[PBE+D3(BJ)] trigonal ordered In0.25Ga0.75Se in P3m1, at the lattice parameters of InGa3S4 (remark: without LO-TO splitting): highest optical phonon frequency at Γ = 323 1/cm